Task: estimate the LAK on r²SCAN geometries result for the 24 In atoms in a-InGaZnO4 cooled at a rate of 270 × 10¹² K/s (sample 3, generated by quenching, no defect introduced) (remark: such values missed their lab check, which had only other elements; a learned potential made the glass).
Answer: mean absolute ¹¹⁵In quadrupolar coupling constant C_Q over all sites 219 MHz, site-averaged magnitude of the ¹¹⁵In NMR quadrupolar coupling C_Q (12 sites with 5 O in the first coordination shell) 245 MHz and site-averaged magnitude of the ¹¹⁵In NMR quadrupolar coupling C_Q (12 sites with 6 O in the first coordination shell) 193 MHz